Computed values

* trigonal SnSSe [No. 156], neutral selenium vacancy (site 2 of 3), 36-atom cell: PBE+D3(BJ) average nearest-neighbor outward relaxation at the defect site 0.005 angstrom, largest displacement of a host atom 0.643 angstrom
* MoWS4, two-dimensional crystal: PBE electron affinity 4.01 eV
* tetragonal WCoCuAl (110) surface [No. 99], 5.9 Å film: PBEsol specific surface energy 2.61 J m⁻²
* Sb4S3Te3, neutral Sb vacancy (next to 5 S and 1 Te) in a sheet, 20-atom cell: PBE+D3 (remark: doubtful) vacuum work function 6.36 eV
* tetragonal VF2 [No. 136], under +0.5% of biaxial strain in the (001) plane: PBE maximum site-projected spin moment 3.081 Bohr magnetons
* rhombohedral BeGeAs2 (11-20) surface [No. 160], 5.8 Å film: RPBE vacuum work function 5.20 eV
* tetragonal MoCo (101) surface [No. 123], 8.5 Å film: r2SCAN (remark: doubtful: it includes the strain energy of another functional's geometry) specific surface energy 2.88 J m⁻²
* orthorhombic IrSn4 (110) surface [No. 68], 8.5 Å film: r2SCAN (remark: doubtful: it includes the strain energy of another functional's geometry) specific surface energy 0.76 J m⁻²
* Sn3S2Se4 [C2/m]: PBE+D3(BJ) cell volume per atom 24.6 Å³ per atom
* rhombohedral CoNiSi4 (11-20) surface [No. 166], 3.8 Å film: WC density of states within about 0.2 eV of the Fermi energy 0.487 states/eV per atom
* tetragonal SnCuO2 [No. 99], magnesium-for-copper substitution, 1 in 8: LDA (remark: doubtful) density of states within about 0.4 eV of the Fermi energy 0.379 states/eV per atom
* TiZrSnSiO8 [P-1]: optB88-vdW heat of formation -2.81 eV atom⁻¹
* monoclinic Hf2ZrS3Se3 [No. 8], two-dimensional crystal, 1 layer: PET-OMAD-S+D3(BJ) (machine-learned potential) energy of cleavage 0.69 J m⁻²
* YPbPS [P4/mmm], (110) surface, 11.6 Å film: PET-OMat-S (machine-learned potential) specific surface energy 0.38 J m⁻²
* monoclinic In2Al2N3As [No. 6]: PBEsol a 5.615 angstrom, b-axis lattice constant 3.528 angstrom, c lattice constant 6.196 angstrom
* GeSb2Se2Te2, two-dimensional crystal: LDA (remark: doubtful) ionisation energy 6.10 eV
* BaZn2As2, (101) film, about 8 Å thick (on the ordered crystal's own axes), with Bi for the outermost As: PBEsol mean nearest-neighbour distance 2.683 angstrom, separation of the outermost nuclei along the surface normal 7.689 angstrom, nearest-neighbor distance between a substituted site and the rest of the film 2.629 angstrom
* cubic Fe2RhCo (110) surface [No. 225], 8.2 Å film: PBEsol vacuum work function 4.95 eV
* Ge2SiC [R3m], (11-20) surface, 3.5 Å film: PBEsol ionisation energy 4.77 eV
* rhombohedral NiBr2 [No. 166], two-dimensional crystal, 3 layers: LDA energy of cleavage 0.22 J m⁻²
* BiSbTe3 [R3m], sheet, 1 layer: HSE06@PBE computed energy band gap 1.22 eV
* monoclinic GeSiO4 [No. 5]: LAK (remark: doubtful: it includes the strain energy of another functional's geometry) heat of formation -2.40 eV atom⁻¹
* monoclinic TaAs2 (110) surface [No. 12], 9.5 Å film: PBEsol (remark: doubtful: it includes the strain energy of another functional's geometry) specific surface energy 1.61 J m⁻²
* monoclinic CoCrSi2 (001) surface [No. 4], 13.6 Å film: PBEsol mean nearest-neighbour distance 2.299 angstrom, slab thickness between the outermost nuclei 12.38 angstrom, closest atom–atom distance 2.238 angstrom
* rhombohedral La2TiBiO6 [No. 146], neutral hydrogen at an interstitial site, 30-atom cell: HSE06 computed highest occupied to lowest unoccupied eigenvalue gap 1.612 eV
* R8 Si [R-3], (10-11) surface, 10.5 Å film, hydrogen-capped: PBE γ (relative to bulk and molecular H2) 0.110 J m⁻²
* YOI, chlorine-for-oxygen substitution in a sheet, 1 in 8: PBE (remark: doubtful: it includes the strain energy of another functional's geometry) ΔE_sub 5.92 eV
* orthorhombic HfTiTe10 [No. 38], two-dimensional crystal, 2 layers: PBE+D3(BJ) mean nearest-neighbour distance 2.862 angstrom, separation of the outermost nuclei along the surface normal 12.10 angstrom, mean layer spacing 7.077 angstrom
* orthorhombic TiSi3O8 [No. 65], neutral antisite titanium on the silicon sublattice (site 2 of 2), 24-atom cell, from the pure elements: MACE-MPA-0+D3(BJ) (machine-learned potential) defect formation energy -0.42 eV
* orthorhombic Cs2PbCdBr3Cl3 [No. 65]: HSE06@PBE computed energy band gap 2.48 eV
* orthorhombic PtNiSi2 [No. 31]: WC cell volume per atom 13.6 Å³ per atom
* tetragonal HfZrTi2O8 [No. 82], neutral titanium vacancy (site 1 of 2), 24-atom cell: PBE average nearest-neighbor outward relaxation at the defect site 0.187 angstrom, largest displacement of a host atom 0.287 angstrom